Computed values

HSE06 hybrid DFT predicts that H_O in an amorphous-SiO2 stack between TaN(001) electrodes carrying 4.0×10¹⁴ additional O per cm² (N = 8.0×10¹³ cm⁻², 2.6 Å from the electrode's outermost plane at interface 1, site with 1 Si and 1 Ta bonds) (remark: one site in one model; not checked against measurements) has an E^f at EF of the metal electrode, vs. H2 and O2 molecules of 4.59 eV.
r2SCAN meta-GGA predicts that an O vacancy in a stack of amorphous Ta2O5 between TiN(001) electrodes (3.9 Å from the electrode's outer plane at interface 1, in the amorphous Ta2O5, at a site bonded to 2 Ta, 8.6×10¹³ per cm²) (remark: one site in one model; not checked against measurements) has a formation energy with EF at the electrode Fermi level, relative to O2 molecules of 5.55 eV, a ΔE for O scavenging from this site into an inner N site of the electrode, displaced N towards or into the interface (negative if favourable) of 6.04 eV, an energy cost of moving oxygen from this site into an existing nitrogen vacancy in the electrode (negative when favourable) of 0.83 eV and an interface segregation energy of O from this site, nearer interface (negative if favourable) of 2.16 eV.
DFT (PBEsol) gives an extra O atom at an interstitial site in a stack of amorphous ZrO2 between TiN(001) electrodes (depth in electrode 3.2 Å (from interface 1), sheet density 8.6×10¹³ cm⁻²) (remark: one site in one model; not checked against measurements) a formation energy with EF at the electrode Fermi level, relative to O2 molecules of 1.55 eV.
DFT (PBEsol) predicts that Al in place of Ti in a stack of (010) monoclinic HfO2 between (001) TiN electrodes (in the interfacial atomic layer of the electrode at interface 1, 5 N and 1 O nearest neighbours, areal density 9.4×10¹³ cm⁻²) (remark: one site in one model; not checked against measurements) has a formation energy at the electrode's Fermi level, against fcc Al and hcp Ti of 1.60 eV.
LAK gives Si on Hf's site in a stack of amorphous HfO2 between Ti3AlC(001) electrodes (3.2 Å from the electrode's outer plane at interface 1, in the amorphous HfO2, at a site bonded to 1 Al + 5 O, 7.2×10¹³ per cm²) (remark: one site in one model; far spins add noise; not checked against measurements) a defect formation energy at the electrode's Fermi energy, with chemical potentials taken from Si and hcp Hf of 3.83 eV.
DFT (PBEsol) gives Si on Ru's site in a stack of amorphous SiO2 between Ru(0001) electrodes with 1.1 more O per nm² (in the electrode's outer plane at interface 1, at a site bonded to 1 O + 9 Ru, 10.5×10¹³ per cm²) (remark: one site in one model; not checked against measurements) a defect formation energy at the electrode's Fermi energy, with chemical potentials taken from Si and hcp Ru of -1.41 eV.
r2SCAN meta-GGA gives Mo on Al's site in a stack of amorphous Al2O3 between Mo(110) electrodes (in amorphous Al2O3, 9.0 Å from the outermost electrode layer at interface 1, site with 4 O nearest neighbours, areal density 8.9×10¹³ cm⁻²) (remark: one site in one model; includes a wider rearrangement of the stack; a lone defect's would differ; not checked against measurements) a formation energy at the electrode's Fermi level (against bcc Mo and fcc Al) of 4.77 eV.
r2SCAN meta-GGA predicts that the La_Hf defect in a Mo(110)/monoclinic HfO2(010)/Mo(110) capacitor (O excess of 5.6 nm⁻²) (within the monoclinic HfO2 layer, d = 10.6 Å from the electrode's outermost plane, interface 2, 7 O neighbours, 9.4×10¹³ cm^-2) (remark: one site in one model; not checked against measurements) has a defect formation energy (DFE) at the electrode's EF, w.r.t. La(dhcp) and Hf(hcp) of 1.23 eV.
HSE06 hybrid DFT predicts that substitutional Cl on the O site in the W(001)/orthorhombic Hf0.5Zr0.5O2/W(001) stack (N = 7.5×10¹³ cm⁻², 2.3 Å from the electrode's outermost plane at interface 1, site with 2 Hf and 1 W bonds) (remark: one site in one model; includes a wider rearrangement of the stack; not checked against measurements) has an E^f at EF of the metal electrode, vs. Cl2 and O2 molecules of 3.18 eV.
r2SCAN meta-GGA predicts that an O vacancy in a stack of amorphous HfO2 and amorphous SiO2 between TiN(001) electrodes with 1.7 more O per nm² (11.4 Å from the electrode's outer plane at interface 1 (with the amorphous HfO2) and 0.8 Å from the boundary between the oxides, in the amorphous HfO2, at a site bonded to 2 Hf + 1 Si, 8.6×10¹³ per cm²) (remark: one site in one model; not checked against measurements) has a formation energy with EF at the electrode Fermi level, relative to O2 molecules of 6.12 eV, a scavenging energy for moving this site's O to an interstitial site inside the electrode (negative = favourable) of 7.65 eV, an energy cost of moving oxygen from this site into an existing nitrogen vacancy in the electrode (negative when favourable) of 1.53 eV and an interface segregation energy of O from this site, nearer interface (negative if favourable) of 1.43 eV.
HSE06 hybrid DFT predicts that interstitial F in a stack with an a-HfO2 dielectric and Ru(0001) top and bottom electrodes (N = 10.5×10¹³ cm⁻², 2.1 Å from the electrode's outermost plane at interface 1) (remark: one site in one model; includes a wider rearrangement of the stack; run without spin; not checked against measurements) has a formation energy with EF at the electrode Fermi level, relative to F2 molecules of -4.52 eV.
HSE06 hybrid DFT gives a W vacancy in a stack of monoclinic HfO2(010) between W(110) electrodes with 5.6 more O per nm² (in the electrode's outer plane at interface 1, at a site bonded to 1 O + 10 W, 9.4×10¹³ per cm²) (remark: one site in one model; a hybrid's energy for a metal is a doubtful reference; not checked against measurements) a formation energy at the electrode's Fermi level (against bcc W) of 1.61 eV.
r2SCAN meta-GGA gives the N vacancy in TaN(001)/a-HfO2/TaN(001) with Δn_O = +4.8 nm⁻² (in the interfacial atomic layer of the electrode at interface 1, 1 Hf and 5 Ta nearest neighbours, areal density 8.0×10¹³ cm⁻²) (remark: one site in one model; includes a wider rearrangement of the stack; not checked against measurements) a formation energy with EF at the electrode Fermi level, relative to N2 molecules of 2.40 eV.
HSE06 hybrid DFT gives O interstitial in an electrode/dielectric/electrode stack of (001)-oriented monoclinic HfO2 between TaC(001) (N = 7.5×10¹³ cm⁻², 2.6 Å from the electrode's outermost plane at interface 1) (remark: one site in one model; the defect moves or rebonds away from this site; includes a wider rearrangement of the stack; not checked against measurements) a formation energy with EF at the electrode Fermi level, relative to O2 molecules of -3.62 eV.
DFT (PBEsol) gives oxygen vacancy in Pt(111)/amorphous HfO2/Pt(111) capacitor stack (N = 9.9×10¹³ cm⁻², 2.1 Å from the electrode's outermost plane at interface 1, site with 2 Hf and 1 Pt bonds) (remark: one site in one model; includes a wider rearrangement of the stack; not checked against measurements) a formation energy with EF at the electrode Fermi level, relative to O2 molecules of 2.23 eV and a scavenging energy for moving this site's O to an interstitial site inside the electrode (negative = favourable) of 3.36 eV.
LAK gives F_O in orthorhombic Hf0.5Zr0.5O2 between TiN(111) electrodes with 5.6 extra O per nm² (site bound to 2 Hf and 1 Zr in the o-Hf0.5Zr0.5O2 layer, 7.1 Å away from the electrode's terminating plane at interface 1, defect density 6.3 × 10¹³ cm⁻²) (remark: one site in one model; not checked against measurements) an E^f at EF of the metal electrode, vs. F2 and O2 molecules of 0.71 eV.